Calculations on the cubic WLuBa₂O₆ (110) surface [Fm3̄m] (film 8.8 angstroms in thickness) with r²SCAN yield a DOS near EF (about ±0.2 eV) of 0.389 states/eV per atom.
Calculations on the orthorhombic In₄PdIrBa₂ (010) surface [Amm2] (film 9.0 angstroms in thickness) with HSE06 yield a DOS near EF (about ±0.2 eV) of 0.406 states/eV per atom.